Simulation summary

Task: estimate the r2SCAN ΔSCF on r2SCAN+rVV10 geometries result for a C atom (in C5H7NiO2; bonded to 3 H and C; one of 2 alike) of the adsorbed product of the step O-H* + Ni(acac)2 → O-Ni(acac)* + Hacac on α-cristobalite SiO2(101) with 4.9 single silanols per nm² (coverage 0.61 per nm²) (remark: its lab check passed, but had no case like this; the product may have lower forms).
Answer: C 1s binding energy (referenced to the vacuum level of the adsorbate-free surface, calibrated to one measured line) 290.77 eV

Q: What does HSE06 hybrid DFT give for Os on Hf's site in monoclinic HfO2 (P21/c) (charge +3, spin 1/2, about C1 symmetry, nucleus: O with 1 Os at 1.96 Å and 2 Hf at 2.14 to 2.16 Å, 1.96 Å from the atom with the most spin)?
A: The ¹⁷O Fermi contact term is -1.45 MHz, the A_dip(¹⁷O) (A∥ = A_iso + 2A_dip) is -6.18 MHz, the ¹⁷O quadrupolar coupling constant CQ is -7.08 MHz, the nuclear quadrupole coupling asymmetry η is 0.25, the Voronoi atomic spin population ρ is 0.021 electrons and the l = 1 component of the spin population in the atom's PAW sphere is 0.011 electrons.